DFT results

Calculations on a (110) slab of RuCo4Ni (No. 38) (d_slab = 5.3 Å) with hybrid DFT (HSE06) yield a theoretical band gap of 0.00 eV.